First-principles data

We ran r2SCAN meta-GGA on a neutral O vacancy defect in monoclinic KNa₁₁BiNb₃O₁₆ [Cm] (at the O-rich extreme) and found that its defect formation energy is 2.41 eV.